Calculated properties

## H-covered Si(001)-2×1, band of the Si-H stretch of SiH2 bonded to two Si (the lower in wavenumber of 2 such; one mode per cell) at the reacting site before the step H* + H* → H2(g) (with both atoms from the first of two neighbouring top atoms that aren't dimerised (SiH-H and GeH-H); each site atom also has an outer H), 2.4 nm² cell
r2SCAN+rVV10 results
harmonic frequency: 2162 1/cm
anharmonic wavenumber estimated from a Morse potential: 2085 1/cm
harmonic wavenumber ν̃ of the deuterated analogue (D instead of H): 1550 1/cm

## gaseous RhI3⁺, doublet, rearranged, cation of: rhodium triiodide
ωB97X-D3(BJ) results
remark: a ground state's spin is unsure
harmonic vibrational wavenumber (mode 1 of 6, in increasing order): 67 1/cm
harmonic vibrational wavenumber (mode 2 of 6, in increasing order): 94 1/cm
harmonic vibrational wavenumber (mode 3 of 6, in increasing order): 102 1/cm
harmonic vibrational wavenumber (mode 4 of 6, in increasing order): 167 1/cm
harmonic vibrational wavenumber (mode 5 of 6, in increasing order): 227 1/cm
harmonic vibrational wavenumber (mode 6 of 6, in increasing order): 295 1/cm

## OH-terminated α-Al2O3(0001) with 15.3 bridging OH nm⁻², band of the bend of OH bonded to two Al (the 3rd highest in wavenumber of 4 such; 2 modes per cell) at the reacting site after the step O-H* + MoOCl4 → O-MoOCl3* + HCl, 1.4 nm² cell
rev-vdW-DF2 results
remark: such values missed their lab check in r2SCAN+rVV10; the product may have lower forms; less sure, as it couples to atoms that were held
intensity-weighted band centre (harmonic): 822 1/cm

## (101)-oriented alpha-cristobalite SiO2 with 4.9 Q3 Si-OH surface sites per nm², band of the O-H stretch of OH bonded to Si (one mode per cell) at the reacting site after the step O-H* + Mo(NtBu)2(NMe2)2 → O-Mo(NtBu)2(NMe2)* + HNMe2, 1.6 nm² cell
DFT-PBEsol results
remark: such values missed their lab check in r2SCAN+rVV10; the product may have lower forms
harmonic frequency: 3622 1/cm

## hydroxylated monoclinic HfO2(-111) with terminal and bridging OH densities of 2.3 and 2.3 nm⁻² respectively, loss peak (mostly the O-H stretch of weakly hydrogen-bonded OH bonded to Hf) in the infrared difference spectrum (after less before, reacting groups only, field normal to the surface, 20 cm-1 line width) of the step (O)2HfCl2* + H2O → (O)2HfCl(OH)* + HCl (earlier: HfCl4 binds at O-H and loses Cl as HCl, then the grafted group loses Cl as HCl to another O-H), 1.3 nm² cell
r2SCAN+rVV10 results
remark: such values missed their lab check in r2SCAN+rVV10; the product may have lower forms
harmonic frequency: 3740 1/cm

## 4H-SiC, pair made of the carbon self-interstitial and a phosphorus dopant on a silicon site (C_i–P_Si), 4H polytype, charge -1, C1 but nearly Cs symmetry, local vibrational mode: the 2nd highest of 3, shared by the defect's C and P
PBEsol at r2SCAN's lattice results
harmonic vibrational frequency: 1024 1/cm

## zincblende SiGe (space group F-43m), pair made of hydrogen in an interstitial position and a silicon vacancy (H_i–V_Si), an ordered alloy, charge -1, C3v symmetry, local vibrational mode: the 2nd highest of 2, a bend or wag of H across its bond to Ge, 2-fold degenerate
PBEsol at r2SCAN's lattice results
remark: the ground state's spin is unsure; another spin is lower in r2SCAN
ω_harm (64-site cell, 1 k-point): 486 1/cm

## β-Si3N4(0001) with 6.0 NH2/nm² and 6.0 NH/nm², band of the N-C stretch of CH3 bonded to N (the 3rd highest in wavenumber of 3 such; 2 modes per cell) at the reacting site after the step N-H* + Hf(NEtMe)4 → N-Hf(NEtMe)3* + HNEtMe, 1.5 nm² cell
DFT-PBEsol results
remark: such values missed their lab check in r2SCAN+rVV10; the product may have lower forms
intensity-weighted band centre (harmonic): 990 1/cm